{"compound": "VFe4Al3", "space_group": "P4/mmm", "method": "PBEsol+DMFT", "largest persistent d-electron local moment in the paramagnet [Bohr magnetons]": 0.581, "largest instantaneous d-shell magnetic moment [Bohr magnetons]": 1.790}
{"compound": "V₅S₈ (pentavanadium octasulfide)", "space_group": "C2/m, no. 12", "system": "Fe replacing vanadium (site 1 of 3), site fraction 1/10", "method": "PBEsol+DMFT", "largest persistent d-electron local moment in the paramagnet [Bohr magnetons]": 1.799, "largest instantaneous d-shell magnetic moment [Bohr magnetons]": 2.308}
{"compound": "La₂MnAu₃Ge₄", "space_group": "P4̄m2, no. 115", "system": "neutral antisite Au on the Ge sublattice (site 2 of 3), 30 atoms per supercell", "method": "PBEsol+DMFT", "largest persistent d-electron local moment in the paramagnet [Bohr magnetons]": 3.602, "largest instantaneous d-shell magnetic moment [Bohr magnetons]": 3.735}
{"compound": "Pt₂Ni₅", "space_group": "C2/m, no. 12", "method": "PBEsol+DMFT", "largest persistent d-electron local moment in the paramagnet [Bohr magnetons]": 0.328, "largest instantaneous d-shell magnetic moment [Bohr magnetons]": 1.054, "quasiparticle mass enhancement factor m*/m_b": 1.935}
{"compound": "PtNiCu₂", "space_group": "I4/mmm, no. 139", "system": "Co replacing Ni, site fraction 1/8", "method": "PBEsol+DMFT", "largest persistent d-electron local moment in the paramagnet [Bohr magnetons]": 1.677, "largest instantaneous d-shell magnetic moment [Bohr magnetons]": 1.879}
{"compound": "Rb2NiCl5", "space_group": "I4mm", "method": "PBEsol+DMFT", "largest persistent d-electron local moment in the paramagnet [Bohr magnetons]": 1.029, "largest instantaneous d-shell magnetic moment [Bohr magnetons]": 1.383}
{"compound": "Ba₃Nb₂TiO₉", "space_group": "P3̄m1, no. 164", "system": "neutral antisite Ti on the Nb sublattice, 30 atoms per supercell", "method": "PBEsol+DMFT", "largest persistent d-electron local moment in the paramagnet [Bohr magnetons]": 0.274, "largest instantaneous d-shell magnetic moment [Bohr magnetons]": 1.515}
{"compound": "PtPdNi₂", "space_group": "R3̄m, no. 166", "method": "PBEsol+DMFT", "largest persistent d-electron local moment in the paramagnet [Bohr magnetons]": 0.563, "largest instantaneous d-shell magnetic moment [Bohr magnetons]": 1.056, "quasiparticle mass enhancement factor m*/m_b": 2.452}